orthorhombic Y3GaTe6 (Cmc2_1) by r²SCAN+rVV10 -> electron effective mass along [001] 0.42 mₑ, electron effective mass along [100] 0.68 mₑ, m_e*[010] 0.74 mₑ
monoclinic AgZnNi2F8 (C2/m) by r²SCAN+U -> m_e*[010] 1.1 mₑ, electron effective mass along [100] 10 mₑ